Simulation summary

RPBE//r2SCAN+rVV10 run on α-cristobalite SiO2 cut along the (101) plane and hydroxylated to 4.9 Q³ Si–OH groups per nm², etch step (*O)SiF(CH3)2 + HF(g) → *OH + SiF2(CH3)2(g) (HF breaking the last Si-O back bond), 1.63 nm² cell (remark: not checked against measurements) finished: reactant adsorption energy (negative if bound) = -0.22 eV, ΔE_rxn with reactants and products at infinite separation = -0.36 eV, adsorbed product complex energy with respect to the isolated reactants = -0.28 eV, desorption energy of the gas-phase product = -0.08 eV
RPBE//r2SCAN+rVV10 run on Si0.5Ge0.5(100)-(2×1), with one Cl on each dimer atom, etch step (*Si)SiCl3 + Cl(g) → *Si• + SiCl4(g) (Cl• breaking the last Si-Si back bond; once the site has reacted with 2 Cl2), at a site where one Si atom starts bonded to Cl at 2.05, Cl at 2.06, Cl at 2.06, Si at 2.46 Å, 1.22 nm² cell (remark: not checked against measurements; includes the strain of a crowded layer; one random arrangement of the alloy; without the halogen atom's spin-orbit coupling) finished: adsorption energy before reaction (negative if bound) = -0.17 eV, ΔE (separated reactants → separated products) = -5.41 eV, final-state energy before desorption, relative to the separated reactants = -5.20 eV
r2SCAN+rVV10 run on clean anatase-TiO2(101), reaction Zr(NMe2)4 → Zr(NMe2)3* + NMe2* (dissociative adsorption), 1.16 nm² cell (remark: not checked against measurements) finished: reactant adsorption energy (negative if bound) = -3.80 eV, E_rxn of the product vs. separated reactants = -3.08 eV, energy of reaction from the separated reactants to the product, minimized over the sites tried = -3.73 eV
r2SCAN+rVV10 run on amorphous GaF3, ligand transfer F* + Sn(acac)2 → acac* + SnF(acac), which hands acac to a top Ga atom (originally bonded to 5 F), 1.39 nm² cell (remark: not checked against measurements; one site of one small amorphous model) finished: adsorption energy before reaction (negative if bound) = -1.74 eV, ΔE (separated reactants → separated products) = -1.18 eV, final-state energy before desorption, relative to the separated reactants = -2.31 eV, product desorption energy = 1.13 eV
RPBE//r2SCAN+rVV10 run on H-covered Ge(001)-2×1, reaction Si2H6(g) + H* → Si2H5* + H2(g) (exchange with a surface group; the molecule's Si atom gives one of its own H atoms to the leaving group, and takes the surface's) at a surface Sn atom next to Ge, 2.56 nm² cell (remark: not checked against measurements) finished: adsorption energy before reaction (negative if bound) = 0.34 eV, energy of the separated products relative to the separated reactants = -0.11 eV, product-complex energy relative to the separated reactants (products adsorbed, not yet desorbed) = -0.05 eV, desorption energy of the gaseous product = -0.06 eV
HSE06-D3(BJ)//r2SCAN+rVV10 run on fluorinated α-Al2O3(0001) with 5.1 terminal F and 5.1 μ-F per nm², etch step *AlF2 + HCl(g) → *AlF2-Cl + H (on 1 O) (HCl splitting its H-Cl bond), 1.37 nm² cell (remark: not checked against measurements) finished: reactant adsorption energy (negative if bound) = -0.40 eV, product energy minus the sum of the isolated reactant energies = -0.34 eV
rev-vdW-DF2//r2SCAN+rVV10 run on otherwise uncovered (10-10) surface of GaN, reaction SiH4(g) + NH2* → NH(SiH3)* + H2(g) (exchange with a surface group; the molecule's Si atom gives one of its own H atoms to the leaving group, and takes the surface's) at a surface Ga atom, a neighbouring N bears H, 1.32 nm² cell (remark: not checked against measurements; the reference surface relaxed to a lower form; the surface rearranged as it relaxed) finished: adsorption energy before reaction (negative if bound) = -0.38 eV
RPBE//r2SCAN+rVV10 run on dimerized Si(100)-(2×1) with one terminal Si-H bond per dimer atom, etch step Br2(g) → Br (on a further Si) + Br (on a further Si), with the surface's Si-Si parted, and Si-H formed (the first reaction of Br2 near the Si-Si back bond of (*Si)SiBr3; once the site has reacted with 2 HBr), 1.18 nm² cell (remark: not checked against measurements) finished: reactant adsorption energy (negative if bound) = 0.14 eV, product energy minus the sum of the isolated reactant energies = 0.38 eV
rev-vdW-DF2//r2SCAN+rVV10 run on hydroxylated hexagonal-phase La2O3 (0001) (OH coverage = 10.0 nm⁻²), reaction O-H* + AlMe3 → O-AlMe2* + CH4 (first ligand exchange), 1.20 nm² cell (remark: not checked against measurements) finished: adsorption energy before reaction (negative if bound) = -2.01 eV
HSE06-D3(BJ)//r2SCAN+rVV10 run on Ge(111) capped by a monolayer of Br, one on each topmost Ge, etch step (*Ge)3GeBr + NH3(g) → (*Ge)3Ge(NH2) + HBr(g) (NH3 replacing Br), 1.25 nm² cell (remark: not checked against measurements) finished: adsorption energy before reaction (negative if bound) = -0.15 eV
rev-vdW-DF2//r2SCAN+rVV10 run on hydroxylated monoclinic HfO2(-111), with 2.3 terminal OH and 2.3 bridging OH per nm², etch step HBr(g) → Br (on 1 Hf) + H (on 1 O), with the surface's H-O formed, and O-H parted (HBr splitting its H-Br bond, starting over Hf and O), 1.31 nm² cell (remark: not checked against measurements) finished: adsorption energy before reaction (negative if bound) = -0.52 eV, reaction energy with the separated reactants as the zero of energy = -1.50 eV
rev-vdW-DF2//r2SCAN+rVV10 run on otherwise H-covered cubic SiC(001)-2×1 (3C polytype), reaction SiH3Cl(g) → SiH3* + Cl* (dissociative adsorption) at the two atoms of one dimer (bare Si and bare Si), 1.52 nm² cell (remark: not checked against measurements) finished: adsorption energy before reaction (negative if bound) = -0.54 eV, reaction energy with the separated reactants as the zero of energy, to the product = -2.81 eV